First-principles data

[PBEsol] 4H-silicon carbide, Li substituting for Si (Li_Si), 4H, Si(k) site, q = -3: d(Li–C) for the 3 closest C atoms = 2.02 Å, Li–C stretching force constant for the 3 nearest C neighbors = 3.4 eV/Å², separation between lithium and its 4th closest neighboring carbon atom = 2.05 Å, Li–C stretching force constant for the 4th nearest C atom = 3.0 eV/Å²